DFT results

When tetragonal ZrO2 in P42/nmc with Nb at 12.5% of the cation sites and cation vacancies at 3.12% of the cation sites for charge neutrality (stress-free, one quasi-random Zr27Nb4O64 cell) is calculated with DFT-LDA (remark: not checked against measurements), the theoretical bandgap energy (counting any defect levels) is 3.12 eV.

When wurtzite Al0.83Sc0.17N containing 2.08 at.% lanthanum relative to total cations (stress-free, one quasi-random Al39Sc8LaN48 cell) is calculated with DFT-LDA (remark: the same calculation in HSE06 missed its lab check), the theoretical bandgap energy (counting any defect levels) is 3.30 eV.

We ran DD-PBE0 on r²SCAN+rVV10 geometries on (Zn, La) co-substituted perovskite SrTiO3 (1 Zn on Ti sites and 2 La on Sr sites per 8 formula units) (lowest arrangement found, stress-free, space group P1) (remark: not checked against measurements) and found that its theoretical bandgap energy is 3.19 eV.

When wurtzite BeO containing 41.7 at.% zinc relative to total cations (stress-free, one quasi-random Be28Zn20O48 cell) is calculated with r²SCAN+rVV10 (remark: the same calculation in HSE06 missed its lab check), the theoretical bandgap energy (counting any defect levels) is 3.53 eV.